Simulation summary

* Ni3PdAu2Zn2 (Fmmm): WC (remark: doubtful: it includes the strain energy of another functional's geometry) alloy formation enthalpy from the P4/mmm parent compounds Ni₂AuZn and Pd₂AuZn 22.03 meV/atom